Calculated properties

CoFeMn (No. 107), uniaxial strain ∥ [110]: -3%, transverse dimensions constant
functional: BLYP
remark: doubtful
magnetization M: 0.4 μ_B/atom

MnCaN2 (No. 194), FM
functional: PBEsol
magnetization M: 0.7 μ_B/atom

Ni3Pt4Fe (No. 99)
functional: LDA
magnetization M: 0.7 μ_B/atom

Ni4MgO8 (No. 166)
functional: PBEsol
magnetization M: 0.2 μ_B/atom

Sr3Hf2RuO9 (P4/mmm), on the lattice of Sr3Ti2RuO9
functional: r2SCAN+rVV10
magnetization M: 0.1 μ_B/atom

VBiSe4 (No. 187), +1.5% equibiaxial strain in (0001)
functional: AM05
magnetization M: 0.1 μ_B/atom

AlFeBi2O6 (No. 146), +2% strain applied along the [0001] axis
functional: SCAN
magnetization M: 0.5 μ_B/atom

FePt3 (No. 221), lattice fixed to that of Ni3Fe
functional: PW91
magnetization M: 0.8 μ_B/atom
observed: unstrained FePt3 (disordered, Fm-3m): saturation moment per atom 1 μB (disordered by plastic deformation, 24.9 at.% Fe)